According to PBEsol on HSE06 geometries, Mg on In's site with added H (charge 0; 3.8 Å into the bixbyite In2O3 from the interface; nearest its centre are H at 1.1 Å, Mg at 1.1 Å and O at 1.4 Å) in a stack of amorphous Al$_{2}$O$_{3}$ on cubic bixbyite In$_{2}$O$_{3}$(001) (remark: atoms' shifts narrowly missed their lab check; one small model of the interface) has an initial-state In 3d binding-energy shift caused by the defect (mean over 2 atoms 3.3 Å from the defect's centre, the higher in value of 2 sorts there) of 0.12 eV, an initial-state In 3d binding-energy shift caused by the defect (one atom 3.4 Å from the defect's centre) of 0.02 eV, an initial-state O 1s binding-energy shift caused by the defect (one atom 3.5 Å from the defect's centre) of 0.00 eV, an initial-state O 1s binding-energy shift caused by the defect (one atom 3.6 Å from the defect's centre) of 0.04 eV, an initial-state In 3d binding-energy shift caused by the defect (mean over 2 atoms 3.9 Å from the defect's centre) of -0.06 eV and an initial-state In 3d binding-energy shift caused by the defect (mean over 2 atoms 4.0 Å from the defect's centre) of -0.13 eV.
At the PBEsol on HSE06 geometries level, As on Ga's site with added H (charge +1; 8.8 Å into the In0.5Ga0.5As from the interface; nearest its centre are As at 1.0 Å, H at 1.0 Å and As at 2.5 Å) in a stack of overlayer of Al$_{2}$O$_{3}$ on (001)-oriented In$_{0.5}$Ga$_{0.5}$As terminated by arsenic atoms (remark: atoms' shifts narrowly missed their lab check; one small model of the interface; the alloy is an ordered stand-in) shows an initial-state In 3d binding-energy shift caused by the defect (one atom 4.9 Å from the defect's centre) of 0.16 eV and an initial-state Ga 2p binding-energy shift caused by the defect (one atom 5.0 Å from the defect's centre) of 0.17 eV.